W2SiS6 [Aem2] by TASK -> computed TASK band gap indirectness (E<sub>dir</sub> − E<sub>g</sub>) 0.18 eV